Calculated properties

According to DFT-PBEsol, Hg2MgSSe2 (P3m1) has a VRH shear modulus G of 14.19 GPa, a Young's modulus (Voigt–Reuss–Hill average) of 39.02 GPa, a single-crystal elastic constant C11 of 72.49 GPa, a single-crystal elastic constant C12 of 45.83 GPa, a single-crystal elastic constant C13 of 38.20 GPa and a single-crystal elastic constant C33 of 79.54 GPa. According to MACE-MPA-0 (machine-learned potential), HfCu (P4/nmm) has a VRH shear modulus G of 56.97 GPa, a Young's modulus (Voigt–Reuss–Hill average) of 149.5 GPa, a single-crystal elastic constant C11 of 185.8 GPa, a single-crystal elastic constant C12 of 97.66 GPa, a single-crystal elastic constant C13 of 108.2 GPa and a single-crystal elastic constant C33 of 194.2 GPa. According to PET-OMat-S (machine-learned potential), Pt5PdSi3 (Amm2) has a VRH shear modulus G of 28.65 GPa, a Young's modulus (Voigt–Reuss–Hill average) of 81.89 GPa, a Voigt-Reuss-Hill Poisson ratio ν_VRH of 0.429, an isotropic aggregate VP of 3.982 km s⁻¹, a transverse elastic wave velocity in the polycrystal of 1.403 km s⁻¹ and an elastic Debye temperature θD of 193.4 K. According to rVV10, Li2ReBr5Cl (P1) (remark: not the ground state) has a VRH shear modulus G of 10.38 GPa, a Young's modulus (Voigt–Reuss–Hill average) of 26.44 GPa, a maximum phonon frequency at Γ (simulation cell) of 283.3 cm⁻¹, a maximum local spin moment of 2.023 μB, a ΔH_mix relative to Li2ReCl6 (R-3) and Li2ReBr6 (R-3) of 2.417 meV/atom and a Voigt-Reuss-Hill Poisson ratio ν_VRH of 0.273. At the PET-OMAD-S (machine-learned potential) level, ScHfN (P-6m2) shows a VRH shear modulus G of 68.63 GPa, a Young's modulus (Voigt–Reuss–Hill average) of 173.3 GPa, a single-crystal elastic constant C11 of 271.8 GPa, a single-crystal elastic constant C12 of 79.72 GPa, a single-crystal elastic constant C13 of 47.66 GPa and a single-crystal elastic constant C33 of 215.7 GPa. At the DFT-PBEsol level, Lu2C3N6 (C2/m) shows a VRH shear modulus G of 51.40 GPa, a Young's modulus (Voigt–Reuss–Hill average) of 134.4 GPa, a Voigt-Reuss-Hill Poisson ratio ν_VRH of 0.308, an isotropic aggregate VP of 5.553 km s⁻¹ and a transverse elastic wave velocity in the polycrystal of 2.927 km s⁻¹. At the SevenNet-l3i5 (machine-learned potential) level, SiGe4C (Cm) (remark: doubtful: it relaxed to a cell whose proportions differ from the given one's by over 8%) shows a VRH shear modulus G of 24.95 GPa, a Young's modulus (Voigt–Reuss–Hill average) of 66.74 GPa, a maximum phonon frequency at Γ (simulation cell) of 515.3 cm⁻¹, a ΔH_mix relative to Si5C (Imm2) and Ge5C (Imm2) of 46.39 meV/atom, a Voigt-Reuss-Hill Poisson ratio ν_VRH of 0.337 and a theoretical Vickers hardness (Hv, empirical model) of 3.768 GPa. According to SevenNet-0 (machine-learned potential), K2FCl (R-3m) has a VRH shear modulus G of 10.42 GPa, a Young's modulus (Voigt–Reuss–Hill average) of 26.65 GPa, a single-crystal elastic constant C11 of 32.39 GPa, a single-crystal elastic constant C12 of 14.60 GPa, a single-crystal elastic constant C13 of 14.06 GPa and a single-crystal elastic constant C33 of 31.14 GPa. At the PET-OMat-S (machine-learned potential) level, Hf3InN (Pm-3m) shows a VRH shear modulus G of 25.30 GPa, a Young's modulus (Voigt–Reuss–Hill average) of 71.64 GPa, a single-crystal elastic constant C11 of 167.0 GPa, a single-crystal elastic constant C12 of 128.5 GPa, a single-crystal elastic constant C44 of 30.42 GPa and a Voigt-Reuss-Hill Poisson ratio ν_VRH of 0.415. At the MACE-MPA-0 (machine-learned potential) level, V4CrMo5 (Amm2) shows a VRH shear modulus G of 85.32 GPa, a Young's modulus (Voigt–Reuss–Hill average) of 232.4 GPa, a maximum phonon frequency at Γ (simulation cell) of 296.8 cm⁻¹, a ΔH_mix relative to V2Cr3 (I4/mmm) and V2Mo3 (I4/mmm) of 20.47 meV/atom, a Voigt-Reuss-Hill Poisson ratio ν_VRH of 0.362 and an isotropic aggregate VP of 6.832 km s⁻¹. According to PET-MAD-S 1.6 (machine-learned potential), Pb3Ge5 (R3m) has a VRH shear modulus G of 12.45 GPa, a Young's modulus (Voigt–Reuss–Hill average) of 33.56 GPa, a single-crystal elastic constant C11 of 51.61 GPa, a single-crystal elastic constant C12 of 24.14 GPa, a single-crystal elastic constant C13 of 29.26 GPa and a single-crystal elastic constant C33 of 67.88 GPa. At the DFT-PBEsol level, In2SnS (I-42d) shows a VRH shear modulus G of 16.08 GPa, a Young's modulus (Voigt–Reuss–Hill average) of 42.83 GPa, a single-crystal elastic constant C11 of 53.27 GPa, a single-crystal elastic constant C12 of 37.37 GPa, a single-crystal elastic constant C13 of 35.50 GPa and a single-crystal elastic constant C33 of 58.75 GPa.